First-principles data

- gaseous As(SiMe3)Cl2, name: dichloro(trimethylsilyl)arsine: G0W0@ωB97X-D3(BJ)//ωB97X-D3(BJ) binding energy of occupied level 7 (counted from the highest, with levels of like energy grouped) 13.8 eV, binding energy of occupied level 8 (counted from the highest, with levels of like energy grouped) 13.8 eV, binding energy of occupied level 9 (counted from the highest, with levels of like energy grouped) 14.3 eV, binding energy of occupied level 10 (counted from the highest, with levels of like energy grouped) 14.8 eV, binding energy of occupied level 11 (counted from the highest, with levels of like energy grouped) 15.9 eV, binding energy of occupied level 12 (counted from the highest, with levels of like energy grouped) 19.2 eV